Within PBE, In₂Eu (space group P6₃/mmc) is found to have a formation energy from the elements of -0.51 eV per atom.
Within r2SCAN+rVV10, SnGeTe₂ (space group R3̄m) is found to have a formation energy from the elements of -0.14 eV per atom.
KZnSb (space group P63/mmc) was studied in optB86b-vdW, where its mass density equals 4.08 g/cc and its signed distance to the hull of all other phases (positive above) equals -84 meV/atom.
HgY₃N (space group Pm3̄m) was studied in r²SCAN, where its theoretical band-gap energy equals 0.00 eV.